| Compound | Space group | Functional | Hyperbolic window width [eV] | Mean interband ε″ (800–2500 nm) |
|---|---|---|---|---|
| Cu2AuAl2 | C2/m, monoclinic | r2SCAN meta-GGA | 0.00 | 42 |
| CaAgAu2 | Cmcm, orthorhombic | r2SCAN meta-GGA | 0.00 | 37 |
| Mo2Pd6Pt | C2/m, monoclinic | r2SCAN meta-GGA | 0.00 | 69 |
| Sc3Ir2Pd | P4/mmm, tetragonal | r2SCAN meta-GGA | 0.00 | 42 |
| Nb5Mo4Pd | P4/mmm, tetragonal | r2SCAN meta-GGA | 0.00 | 64 |
| Sc3Ag2Ga3 | Cmcm, orthorhombic | r2SCAN meta-GGA | 0.00 | 38 |
| Zr12AgZn3 | P4/mmm, tetragonal | r2SCAN meta-GGA | 0.00 | 51 |
| Mg3In12Sn | P4/mmm, tetragonal | r2SCAN meta-GGA | 0.00 | 99 |
| LaMg3Pt | P21/m | r2SCAN meta-GGA | 0.00 | 48 |
| V5Mo4Pd | P4/mmm, tetragonal | r2SCAN meta-GGA | 0.00 | 69 |
| AuGeTe | Pmn2_1, orthorhombic | r2SCAN+rVV10 | 0.58 | 6.6 |
| Ag3Zn4Al2 | C2/m, monoclinic | r2SCAN meta-GGA | 0.00 | 50 |
| TiPtZn | P6_3/mmc, hexagonal | r2SCAN meta-GGA | 0.00 | 53 |
| SrPdAgSi2 | I-4m2 | r2SCAN meta-GGA | 0.00 | 21 |
| La2MgGa6 | P-3m1, trigonal | r2SCAN meta-GGA | 0.00 | 46 |
| Co3GeSi2 | P6/mmm, hexagonal | r2SCAN meta-GGA | 0.79 | 15 |